MgZnSe2 [P3m1], (11-20)-oriented surface, 8.3 Å thin film / PBE0@PBE / theoretical electronic band gap: 4.0 eV
In3Al2N5 [Cm] / PBE0@PBE / theoretical electronic band gap: 2.4 eV [lab value: Al0.40In0.60N (alloy, P63mc): optical gap 2.3 eV (film, 298 K, apparent gap, high residual carrier concentration, optical transmittance)]
GeO2 (germania) [P1] / PBEsol / formation energy from the elements: -1.6 eV per atom [lab value: GeO2 (phase not stated): formation enthalpy -538 kJ/mol (298 K)]
Ti [Fm-3m], (111) surface, 4.7 Å film / PBE / specific surface energy: 1.8 J/m^2 [lab value: Ti (phase not stated): mean surface energy 1.69 J/m² (solid-vapor, at the melting point)]
CsBiF6 [R-3] / r2SCAN / conduction-band effective mass: 1.23 mₑ
B2 CoFe / EAM (force field) / shear modulus (VRH average): 68.39 GPa / polycrystalline Young's modulus (Hill): 183.0 GPa / second-order elastic constant C11: 221.9 GPa / second-order elastic constant C12: 171.0 GPa / second-order elastic constant C44: 129.1 GPa
3C-silicon carbide, (110)-oriented surface, slab thickness 4.6 Å, H-passivated / PBEsol / distance between the slab's top and bottom atomic planes, not counting H: 3.051 Å / minimum interatomic distance excluding H atoms: 1.867 Å
NiCuAl2 [P4/mmm], (110)-oriented surface, 8.2 Å thin film / LDA / theoretical electronic band gap: 0.0 eV
In3GaP4 [R3m], Ge_Ga center, 1 of 4 replaced / PET-OMat-S (machine-learned potential) / substitution energy E_sub: 1.0 eV
Mg2Br3Cl [Cm] / PW91 (remark: doubtful: it includes the strain energy of another functional's geometry) / mixing energy relative to MgBr2 and MgCl2 in the P-3m1 structure: 4.419 meV/atom
SnGeTe2 [Cm], (010) surface, 4.3 Å film / PBEsol / ionization potential: 4.4 eV
La2CuO4 (lanthanum cuprate) [Fmmm] / revPBE / theoretical electronic band gap: 0.0 eV
CuO (cupric oxide) [P42/mmc], (101)-oriented surface, 7.6 Å thin film / BLYP+U / density of states N(E) averaged over approximately E_F ± 0.2 eV: 0.634 states/eV per atom
Li2CS2O [Cc] / PBEsol / theoretical electronic band gap: 1.9 eV
TiCrC2 [R-3m], (11-20)-oriented surface, 8.8 Å thin film / PBEsol (remark: doubtful) / WF: 4.5 eV
CaY2Te2Se2 [P2/m] / PBEsol / mean nearest-neighbour (NN) distance of yttrium for a coordination number of 6: 2.949 Å